{"compound": "LaPd2Pb", "space_group": "P4/mmm, no. 123", "method": "DFT (LDA)", "remark": "doubtful: the cell and its end members may not have kept one structure", "enthalpy of mixing ΔH_mix from the Pm-3m end members LaPb3 and LaPd3 [meV per atom]": 150.4}